Calculated properties

Be migration by the vacancy mechanism in HfN (Fm-3m) (on N's site, paired with a vacancy of N) was studied in r2SCAN, where its Bader charge of Be (at the transition state) equals 0.24 e, its magnetic moment of Be (at the transition state) equals 0 μB, its relaxation volume (at the transition state) equals 10.2 Å³ and its shortest Be-Hf distance (at the transition state) equals 2.09 Å.
A beryllium-for-nitrogen substitution in tantalum(III) nitride (P-6m2) was studied in r2SCAN, where its Bader charge of Be equals 1.14 e, its magnetic moment of Be equals 0 μB, its relaxation volume equals 5.8 Å³, its shortest Be-Ta distance equals 2.26 Å and its shortest Be-N distance equals 2.91 Å.
Within r2SCAN, beryllium hopping between interstitial positions in titanium diboride (P6/mmm) is found to have a Bader charge of Be (at the transition state) of 1.30 e, a magnetic moment of Be (at the transition state) of 0 μB, a relaxation volume (at the transition state) of 9.3 Å³, a shortest Be-B distance (at the transition state) of 1.75 Å and a shortest Be-Ti distance (at the transition state) of 1.95 Å.
Within r2SCAN, the oxygen-beryllium pair (O_{N}–Be_{Al}) in aluminium nitride (charge 0, atom: Be with 3 N at 1.72 Å, part of the defect) is found to have a Bader charge of Be (ground state) of 1.69 e.
Within r2SCAN, Be on Ga's site next to a vacancy of As in CuAu-I ordered InGaAs2 (P-4m2) (In and Ga in alternate (001) planes (the real alloy is mostly random), charge +2, atom: Be with 3 As at 2.21 to 2.23 Å, part of the defect) is found to have a Bader charge of Be (ground state) of 1.54 e.